β-Si3N4(0001) with surface densities of 6.0 nm⁻² for NH2 and 6.0 nm⁻² for NH, band of the antisymmetric N-H stretch of weakly hydrogen-bonded NH2 bonded to Si (5 modes per cell) at the reacting site before the step N-H* + Hf(NMe2)4 → N-Hf(NMe2)3* + HNMe2, cell area 1.5 nm² by rev-vdW-DF2 => average length of the bonds undergoing the stretching vibration 1.021 Å
dimerized Si(100)-(2×1) slab with one Si–NH2 and one Si–H bond per dimer (all Si–NH2 on the same side of the row), band of the symmetric Si-C stretch of CH3 bonded to Si (mixed with the bend of NH bonded to two Si; one mode per cell) at the reacting site after the step N-H* + SiMe3(NMe2) → N-SiMe3* + HNMe2, cell area 1.2 nm² by r2SCAN+rVV10 (remark: the product may have lower forms) => average length of the bonds undergoing the stretching vibration 1.871 Å, bond-parallel Cartesian force constant k∥ between the two bonded atoms 14.5 eV/Å², relative contribution of the named vibration to the band 46 %
hydroxylated monoclinic HfO2(-111) slab carrying 2.3 bridging and 2.3 terminal OH groups per square nanometer, band of the O-H stretch of OH bonded to two Hf (the higher in wavenumber of 2 such; one mode per cell) at the reacting site after the step O-HfCl3* + H2O → O-HfCl2(OH)* + HCl (earlier: HfCl4 binds at O-H and loses Cl as HCl), cell area 1.3 nm² by GGA-PBEsol (remark: the product may have lower forms) => average length of the bonds undergoing the stretching vibration 0.975 Å
otherwise H-passivated (110) surface of Ge, band of the As-H stretch of AsH2 bonded to Ge (2 modes per cell) at the reacting site after the step AsH3(g) → AsH2* + H* (at two bonded surface atoms (bare Ge and bare Ge)), cell area 1.4 nm² by rev-vdW-DF2 (remark: the product may have lower forms) => average length of the bonds undergoing the stretching vibration 1.534 Å
α-cristobalite SiO2(101) with 4.9 single silanols per nm², band of the Si-O stretch of OH bonded to Si (mixed with the motion of the slab's own bonds; 2 modes per cell) at the reacting site after the step O-H* + HfBr4 → O-HfBr3* + HBr, 1.6 nm² cell by GGA-PBEsol (remark: the product may have lower forms) => average length of the bonds undergoing the stretching vibration 1.636 Å
a-Al2O3 terminated by OH at an areal density of 7.2 nm⁻², band of the symmetric Al-O stretch of OH bonded to two Al (mixed with the skeletal bend at Al bonded to five O; one mode per cell), cell area 1.1 nm² by GGA-PBEsol (remark: one small patch, and a learned potential made the glass) => average length of the bonds undergoing the stretching vibration 1.839 Å
AlN(0001) with 0.75 ML NH2 and 0.25 ML NH3 on the top-layer Al atoms, band of the N-H stretch of hydrogen-bonded NH2 bonded to Al (3 modes per cell), cell area 1.0 nm² by r2SCAN+rVV10 (remark: the slab has an unscreened polarization field) => average length of the bonds undergoing the stretching vibration 1.020 Å, bond-parallel Cartesian force constant k∥ between the two bonded atoms 37.9 eV/Å², hydrogen-bonding distance r(H···N) 2.08 Å
Mo(110) with no preadsorbed species, band of the C-C stretch of CH3 bonded to C (mixed with the rock of CH3 bonded to C; skeletal bend at S bonded to C and three Mo; one mode per cell) at the reacting site after the step EtSH → SEt* + H* (EtSH dissociates at a bond to H), cell area 1.1 nm² by rev-vdW-DF2 (remark: the product may have lower forms) => average length of the bonds undergoing the stretching vibration 1.515 Å
2×1 Si0.5Ge0.5(001) with an adlayer of hydrogen everywhere but the reacting site, band of the Si-Si stretch of SiH3 bonded to Si (mixed with the motion of the slab's own bonds; 2 modes per cell) at the reacting site after the step Si2H6(g) → SiH3* + SiH3* (at the two atoms of one dimer (bare Si and bare Si)), cell area 2.5 nm² by GGA-PBEsol (remark: the product may have lower forms) => average length of the bonds undergoing the stretching vibration 2.337 Å